Simulation summary

Within MS-B86bl, Re substituting for Nb (5-fold site) in gamma-Nb4N3 [I4/mmm] (1 in 20) is found to have a density of states within about 0.4 eV of the Fermi energy of 0.370 states/eV per atom.